Computed values

Calculations on ScGa2InN4 [Cmmm] with DFT (LDA) yield a mean density of states in a window of roughly ±0.2 eV centred on EF of 0.104 states/eV per atom.

With DFT-PBE, we obtain for Pd2CaSi2 [I4/mmm] a mean density of states in a window of roughly ±0.2 eV centred on EF of 0.521 states/eV per atom.

Calculations on RhLaGe3 [I4mm] with DFT-r2SCAN yield a mean density of states in a window of roughly ±0.2 eV centred on EF of 0.312 states/eV per atom, a ħω_p (directional average) of 4.011 eV, an ab-plane unscreened plasma frequency of 3.948 eV, a bare c-axis plasma frequency ωp,c of 4.135 eV, a mean ρ0 × λ over crystal directions of 19.85 10⁻¹⁶ Ω m² and a product of resistivity and electron mean free path in the ab plane of 20.86 10⁻¹⁶ Ω m².

Calculations on ordered Ga0.5Al0.5Sb [R-3m] with DFT-PBEsol yield a mean density of states in a window of roughly ±0.2 eV centred on EF of 0.519 states/eV per atom and an average Fermi velocity of 9.252 10⁵ m/s.

Calculations on Ga2Ti [P6/mmm] with DFT-PBEsol yield a mean density of states in a window of roughly ±0.2 eV centred on EF of 0.884 states/eV per atom, an average Fermi velocity of 2.711 10⁵ m/s and a highest spin moment of any atom of 0.213 μ_B.

With DFT-PBEsol, we obtain for titanium diantimonide [I4/mcm] (+0.5% biaxial strain in the (001) plane) (remark: doubtful) a mean density of states in a window of roughly ±0.2 eV centred on EF of 0.278 states/eV per atom.

Calculations on CsCl-type ruthenium monosilicide with PW91 yield a mean density of states in a window of roughly ±0.2 eV centred on EF of 0.131 states/eV per atom.

With DFT-r2SCAN, we obtain for Ti3W5 [R32] (on the lattice of W5Mo3) a mean density of states in a window of roughly ±0.2 eV centred on EF of 1.037 states/eV per atom.

With r2SCAN+SOC, we obtain for alpha-PtTi a mean density of states in a window of roughly ±0.2 eV centred on EF of 0.816 states/eV per atom, an average Fermi velocity of 3.658 10⁵ m/s, a ħω_p (directional average) of 4.682 eV and a mean ρ0 × λ over crystal directions of 9.633 10⁻¹⁶ Ω m².

Calculations on hcp zinc metal [P6_3/mmc] (-2.4% biaxial strain in the (0001) plane) with DFT-PBE yield a mean density of states in a window of roughly ±0.2 eV centred on EF of 0.198 states/eV per atom, a ħω_p (directional average) of 9.033 eV, an ab-plane unscreened plasma frequency of 8.529 eV, a bare c-axis plasma frequency ωp,c of 9.966 eV, a mean ρ0 × λ over crystal directions of 9.454 10⁻¹⁶ Ω m² and a product of resistivity and electron mean free path in the ab plane of 10.03 10⁻¹⁶ Ω m². Experiment gives unstrained Zn (P63/mmc) a plasma energy of 10 eV.

With DFT-PBEsol, we obtain for elemental silicon-II a mean density of states in a window of roughly ±0.2 eV centred on EF of 0.352 states/eV per atom, an average Fermi velocity of 12.63 10⁵ m/s and an E − E(diamond structure) of 185.8 meV/atom.

Calculations on TiAl [Pnma] (on the lattice of TiSi) with DFT-PBEsol yield a mean density of states in a window of roughly ±0.2 eV centred on EF of 0.829 states/eV per atom.

Calculations on Nb4Si2CN [P-3m1] with revPBE yield a mean density of states in a window of roughly ±0.2 eV centred on EF of 0.405 states/eV per atom.

Calculations on D022 titanium trialuminide with DFT-PBEsol yield a mean density of states in a window of roughly ±0.2 eV centred on EF of 0.433 states/eV per atom, an average Fermi velocity of 4.697 10⁵ m/s, a G_Hill of 92.03 GPa, a VRH Young's modulus of 216.5 GPa, a c11 of 201.6 GPa and a c12 of 89.37 GPa. In the lab, it shows a shear modulus of 93 GPa (tI8, polycrystal, average of single-crystal constants), a Young's modulus of 215 GPa, a C11 of 217.7 GPa (tetragonal, single crystal) and a C12 of 57.7 GPa (tetragonal, single crystal).

Calculations on hcp Sn [P63/mmc] with DFT (LDA) yield a mean density of states in a window of roughly ±0.2 eV centred on EF of 0.496 states/eV per atom, an average Fermi velocity of 12.82 10⁵ m/s and an E − E(diamond structure) of 45.23 meV/atom.

With BLYP, we obtain for gold (+1.5% biaxial strain in the (110) plane) a mean density of states in a window of roughly ±0.2 eV centred on EF of 0.293 states/eV per atom, an average Fermi velocity of 13.65 10⁵ m/s, a ħω_p (directional average) of 8.572 eV, a mean ρ0 × λ over crystal directions of 9.194 10⁻¹⁶ Ω m² and a mean biaxial stress (tension positive) of 1.528 GPa. As measured, unstrained Au (Fm-3m) has a plasma energy of 9.03 eV.

Calculations on β-CuPd (-1.5% biaxial strain in the (110) plane) with DFT (LDA) (remark: doubtful) yield a mean density of states in a window of roughly ±0.2 eV centred on EF of 0.676 states/eV per atom.

Calculations on LaZn [Pm-3m] (on the lattice of MgLa) with DFT-r2SCAN yield a mean density of states in a window of roughly ±0.2 eV centred on EF of 1.233 states/eV per atom, an average Fermi velocity of 3.091 10⁵ m/s, a G_Hill of 18.19 GPa, a VRH Young's modulus of 42.98 GPa, a c11 of 43.63 GPa and a c12 of 11.94 GPa.

With DFT (LDA), we obtain for rock-salt TiC [Fm-3m] a mean density of states in a window of roughly ±0.2 eV centred on EF of 0.149 states/eV per atom, a ħω_p (directional average) of 3.544 eV and a mean ρ0 × λ over crystal directions of 24.07 10⁻¹⁶ Ω m².

With DFT-PBEsol, we obtain for Sn2SrSi2 [P-3m1] a mean density of states in a window of roughly ±0.2 eV centred on EF of 0.262 states/eV per atom, a ħω_p (directional average) of 4.054 eV, an ab-plane unscreened plasma frequency of 4.676 eV, a bare c-axis plasma frequency ωp,c of 2.360 eV, a mean ρ0 × λ over crystal directions of 25.55 10⁻¹⁶ Ω m² and a product of resistivity and electron mean free path in the ab plane of 19.87 10⁻¹⁶ Ω m².

With DFT-PBE, we obtain for NiZr2 [I4/mcm] (at 1.5 GPa) a mean density of states in a window of roughly ±0.2 eV centred on EF of 1.070 states/eV per atom.

With DFT-r2SCAN, we obtain for AlB2-type vanadium diboride [P6/mmm] (at 10 GPa) a mean density of states in a window of roughly ±0.2 eV centred on EF of 0.361 states/eV per atom and an average Fermi velocity of 5.347 10⁵ m/s.

Calculations on Cu2WTa [Fm-3m] with DFT (LDA) yield a mean density of states in a window of roughly ±0.2 eV centred on EF of 1.130 states/eV per atom and an average Fermi velocity of 2.930 10⁵ m/s.

Calculations on TaN [P-62m] (at 3 GPa) with DFT (LDA) yield a mean density of states in a window of roughly ±0.2 eV centred on EF of 0.094 states/eV per atom.